When the initial uptake of (benzene)(1,3-cyclohexadiene)ruthenium after the inhibitor acetic acid (100 Pa; a full layer wherever it stays) on bare Ru(0001) versus amorphous SiO2 with 4.1 OH per nm² (precursor at 10 Pa) is calculated with transition-state theory on rev-vdW-DF2//r2SCAN+rVV10 (no better than guessing on published processes) (remark: this method missed its lab check on sticking probabilities; first steps on ideal surfaces, not a film's selectivity; one patch of a glass that a learned potential made; the slab has a lower form; this approach missed its lab check on selectivity; uptake on Ru(0001) is rough; uptake on SiO2 may be too low), the log10[uptake rate on Ru(0001) / uptake rate on SiO₂] at 150 °C is -8.2.